{"formula": "a-SiO2 (4.1 OH/nm²)", "case": "band of the N-C stretch of CH2 bonded to C and N (mixed with the N-C stretch of CH3 bonded to N; one mode per cell) at the reacting site after the step (O)2Hf(NEtMe)2* + H2O → (O)2Hf(NEtMe)(OH)* + HNEtMe (earlier: Hf(NEtMe)4 binds at O-H and loses NEtMe as HNEtMe, then the grafted group loses NEtMe as HNEtMe to another O-H), 1.5 nm² cell", "xc": "r²SCAN+rVV10", "remark": "such values missed their lab check in r2SCAN+rVV10; one small patch, and a learned potential made the glass; the product may have lower forms", "ω_harm [1/cm]": 1159}
{"formula": "ordered Hf0.5Zr0.5O2", "sg": "Pc, No. 7", "case": "pair made of N at the O position and Sc at the Hf position (NO–ScHf), polar orthorhombic phase, Hf and Zr in alternate (001) planes, charge +3, at a 3-fold site of O, C1 symmetry, local vibrational mode: the 2nd highest of 2, an asymmetric O-N-O stretch", "xc": "HSE06 at r²SCAN's lattice", "remark": "its lab check passed, but had no case like this", "harmonic vibrational wavenumber [1/cm]": 1027}
{"formula": "hydroxylated monoclinic HfO2(001) (bridging OH density 7.6 nm⁻²)", "case": "band of the antisymmetric Hf-O stretch of O bonded to two Hf and Mo (mixed with the skeletal bend at Mo bonded to Cl and five O; skeletal bend at Hf bonded to seven O; one mode per cell) at the reacting site before the step O-H* + O-MoO2Cl* → (O)2MoO2* + HCl (earlier: MoO2Cl2 binds at O-H and loses Cl as HCl), 1.1 nm² cell", "xc": "rev-vdW-DF2", "remark": "such values missed their lab check in r2SCAN+rVV10; less sure, as it couples to atoms that were held", "ω_harm [1/cm]": 641}
{"formula": "β-phase Si3N4 (0001) surface with areal densities of 6.0 NH2/nm² and 6.0 NH/nm²", "case": "band of the N-C stretch of CH2 bonded to C and N (mixed with the N-C stretch of CH3 bonded to N; the higher in wavenumber of 2 such; one mode per cell) at the reacting site before the step N-Hf(NH2)(NEtMe)2* + NH3 → N-Hf(NH2)2(NEtMe)* + HNEtMe (earlier: Hf(NEtMe)4 binds at N-H and loses NEtMe as HNEtMe, then NH3 replaces the grafted group's NEtMe with NH2, releasing HNEtMe), 1.5 nm² cell", "xc": "DFT (PBEsol)", "remark": "such values missed their lab check in r2SCAN+rVV10", "ω_harm [1/cm]": 1164}
{"formula": "H-terminated Si(110) (apart from the reaction site)", "case": "band of the antisymmetric B-H stretch of BH2 bonded to Ge (one mode per cell) at the reacting site after the step BH3(g) → BH2* + H* (at two bonded surface atoms (bare Ge and bare Ge)), 1.3 nm² cell", "xc": "r²SCAN+rVV10", "remark": "the product may have lower forms", "ω_harm [1/cm]": 2682, "band position with Morse anharmonic correction [1/cm]": 2583, "harmonic frequency of the deuterated isotopologue (D replacing H) [1/cm]": 2007}
{"formula": "a-InGaZnO4 (6.9 OH/nm²)", "case": "band of the Al-O stretch of OH bonded to Al (mixed with the Al-O stretch of O bonded to Al, Ga and Zn; the higher in wavenumber of 2 such; one mode per cell) at the reacting site after the step O-AlMe(OiPr)* + H2O → O-Al(OH)(OiPr)* + CH4 (earlier: AlMe2(OiPr) monomer binds at O-H and loses Me as CH4), 1.2 nm² cell", "xc": "r²SCAN+rVV10", "remark": "such values missed their lab check in r2SCAN+rVV10; one small patch, and a learned potential made the glass; the product may have lower forms", "ω_harm [1/cm]": 908, "harmonic frequency of the deuterated isotopologue (D replacing H) [1/cm]": 901}
{"formula": "zinc blende InP", "case": "P self-interstitial (P_{i}), charge 0, Cs symmetry, local vibrational mode: the highest of 3 found about its light atoms, mainly a stretch of P-P", "xc": "RPBE at r²SCAN's lattice", "harmonic frequency calculated in the 64-atom host supercell with one k-point [1/cm]": 487}
{"formula": "diamond-cubic Ge", "sg": "Fd-3m", "case": "In on Ge's site next to interstitial Li, at the measured lattice, charge 0, C3v symmetry, local vibrational mode: the highest of 2, mainly a stretch of In-Li", "xc": "hybrid DFT (HSE06)", "harmonic frequency calculated in the 64-atom host supercell with one k-point [1/cm]": 368}
{"formula": "hydroxylated α-Al2O3(0001), with 15.3 bridging OH per nm²", "case": "gain peak (mostly the scissor of CH2 bonded to C and Si) in the infrared difference spectrum (after less before, reacting groups only, field normal to the surface, 20 cm-1 line width) of the step O-H* + Si(nPr)Cl3 → O-Si(nPr)Cl2* + HCl, 1.4 nm² cell", "xc": "r²SCAN+rVV10", "remark": "such values missed their lab check in r2SCAN+rVV10; the product may have lower forms", "ω_harm [1/cm]": 1439}
{"formula": "wurtzite GaN", "case": "pair made of P at the N position and the Ga self-interstitial (P_{N}–Ga_{i}), charge +1, C1 symmetry, local vibrational mode: the 3rd highest of 4 found about its light atoms, in a phonon gap", "xc": "RPBE at r²SCAN's lattice", "remark": "its lab check passed, but had no case like this", "harmonic vibrational wavenumber [1/cm]": 404}
{"formula": "bare Mo(110)", "case": "band of the Mo-F stretch of F bonded to Mo and W (one mode per cell) at the reacting site after the step WF5* → WF4* + F* (earlier: WF6 dissociates at its bond to F), 1.1 nm² cell", "xc": "r²SCAN+rVV10", "remark": "such values missed their lab check in r2SCAN+rVV10; other bonds also changed, which the equation doesn't show; the product may have lower forms", "ω_harm [1/cm]": 364}
{"formula": "4H-CSi", "sg": "P6_3mc, No. 186", "case": "pair made of a Si-on-C antisite defect and a Si-on-C antisite defect (SiC–SiC), 4H polytype, charge 0, Cs symmetry, local vibrational mode: the 3rd highest of 5, in a phonon gap", "xc": "RPBE at r²SCAN's lattice", "remark": "its lab check passed, but had no case like this", "harmonic vibrational wavenumber [1/cm]": 659}